{"compound": "the reaction CH3CH(CH3)OH* → CH3CH(CH2)OH* + H* on Ru(0001) precovered with 5.9 CH3 per nm²", "system": "1.02 nm² cell", "method": "RPBE//rev-vdW-DF2", "energy of the transition state less that on the clean surface, both relative to the gas [eV]": 0.69}